DFT results

Formula, Case, Functional, Hirshfeld charge on the Mo atom [e], Hirshfeld charge on each Cl atom [e], Hirshfeld spin population on the Mo atom, Hirshfeld spin population on each Cl atom
gaseous MoO2Cl2(thf)⁻, "doublet, in loosely held pieces, anion of: dichlorodioxo(tetrahydrofuran)molybdenum", ωB97X-D3(BJ), 0.67, -0.33, 0.79, 0.07